Simulation summary

Task: estimate the rev-vdW-DF2 result for CH3OH adsorbed on Ru(0001) precovered with 1.9 (EtCp) per nm² (1.59 nm² cell) (remark: this method missed its lab check on clean surfaces).
Answer: energy of adsorption (negative = exothermic) -0.55 eV

Q: What does r²SCAN+rVV10 give for one Pb atom on free-standing monolayer 1H-MoS2 with one Mo vacancy (where it lands)?
A: The QTAIM charge of Pb is 1.02 e, the Hirshfeld atomic spin moment, Pb is 0.00 Bohr magnetons, the M_tot is 0 Bohr magnetons and the shortest Pb-S distance is 2.59 Å.

Q: What does RPBE//rev-vdW-DF2 give for AlH3(N(CH3)3) on Al3Ti(110), Al termination (remark: the same calculation in rev-vdW-DF2 missed its lab check)?
A: The energy of adsorption (negative = exothermic) is -0.62 eV and the E_form using solid Al and CH4, NH3 and H2 gases as references is 2.75 eV.

Q: What does DD-r²SCAN give for the nitrogen-vacancy pair (N_O–Va_O) in InGaZnO4 (indium gallium zinc oxide) (space group P2/m, monoclinic) (ordered cations, O-site coordination 2 Ga + 2 Zn (2.03 Å mean) and 3 In + 1 Zn (2.12 Å mean), magnetic moment 0 μB at charge +3 and 1 μB at charge +2) (remark: one charge is never the lowest (negative U); a lower electronic state was found; the pair isn't bound at some charges; one vibration describes it poorly; from an extrapolated curve; such barriers missed their lab check, and real ones can be far lower)?
A: The electron capture barrier E_b (classical, CCD, initial charge state q = +3) is 0.62 eV.

Q: What does r²SCAN+rVV10 give for pseudomorphic Ti/TaC(100) with a clean substrate surface (film thickness 1 ML)?
A: The E_vac − E_F is 3.87 eV, the nearest-neighbour distance between first-layer atoms and substrate C atoms is 2.04 Å, the Bader atomic charge averaged over the first layer is 0.64 e, the magnitude of the Hirshfeld spin moment per top-layer atom is 1.14 Bohr magnetons and the top-layer ε_d relative to E_F is 1.11 eV.

Task: estimate the r²SCAN with semicore states result for an O atom (bonded to 3 In at 2.07 to 2.09 Å) in amorphous phase of In-Ga-Zn-O with 10:1:1 cation stoichiometry (pristine, quenched model 2) (remark: such values missed their lab check; a learned potential made the glass).
Answer: NQCC C_Q for ¹⁷O 5.16 MHz

Task: estimate the RPBE//rev-vdW-DF2 result for the reaction cyclo[CH2CH2CH2CH2CH2]* → cyclo[CH2CH2CH2CH2CH]* + H* on Cu(111) (remark: not checked against measurements).
Answer: reaction energy for separately adsorbed reactants and products 1.33 eV

Q: What does RPBE on r²SCAN+rVV10 geometries give for individual Rh atom on a free-standing graphene membrane with one C vacancy, its 3 undercoordinated neighbours replaced by N (remark: not checked against measurements; assumes that the spin changes freely; leaving the opening costs more)?
A: The penetration barrier through the sheet from the landing site is 2.18 eV.

Q: What does r²SCAN on r²SCAN+rVV10 geometries give for a Ga atom (in C2H6Ga; bonded to 2 C, and to Si of the surface) of reacted GaMe3 (split into C2H6Ga (on Si) and CH3 (on Si)) on bare Si(100) slab with p(2×2) dimer buckling (surface coverage 0.85 nm⁻²) (remark: other products may be lower)?
A: The ground-state QTAIM charge of Ga is 0.94 e, the net Bader charge of the core-ionized gallium atom, core-hole charge included is 0.86 e and the adsorbate's uptake of Bader electrons in response to core ionisation (overstates the charge transfer) is 0.73.

Q: What does optB86b-vdW give for R-type 2L-WSe2 in a sliding-induced stacking transition from AbA BcB to AbA CaC (under -4% biaxial strain, stacking listed bottom to top, anions in uppercase) (remark: not checked against measurements; sensitive to the choice of valence shells)?
A: The interlayer binding energy E_b is 25.34 meV/Å², the E_barrier for interlayer sliding is 13.04 meV per unit cell, the activation energy per unit area for layer sliding is 1.503 meV/Å² and the max. interlayer shear stress is 416 MPa.

Q: What does r²SCAN-D4//ωB97X-D3(BJ) give for F atom elimination from CH2FBr upon gas-phase electron capture to leave the CH2Br⁻ anion (remark: not checked against measurements)?
A: The thermochemical threshold E_th(0 K) is 3.83 eV.

Task: estimate the r²SCAN+rVV10 result for ZrO2 in the tetragonal P42/nmc structure with Ga replacing 12.5% of the cations, charge-balanced by vacancies on 3.12% of the O sites (polar-phase (001) in-plane lattice, ε_∥ = -2%, this phase in its lowest-energy epitaxial orientation, single quasirandom Zr28Ga4O62 supercell) (remark: not checked against measurements; the tetragonal cell is distorted, and is tetragonal only on average).
Answer: calculated energy gap (counting any defect levels) 4.23 eV